Calculated properties

When the reaction Mo((CH3)3CN)2Cl2(g) + 4 (CH3)3CNH2(g) → Mo(s) + 6 HCN(g) + 18 CH3(g) + 2 HCl(g) is calculated with rev-vdW-DF2 (remark: this method missed its lab check, putting depositions too far uphill), the ΔE_rxn (electronic) is 47.81 eV, the free energy of reaction, ΔGr, at 200 °C and a partial pressure of 1 bar for each gas is 28.05 eV, the free energy of reaction, ΔGr, at 300 °C and a partial pressure of 1 bar for each gas is 24.62 eV and the free energy of reaction, ΔGr, at 400 °C and a partial pressure of 1 bar for each gas is 21.21 eV.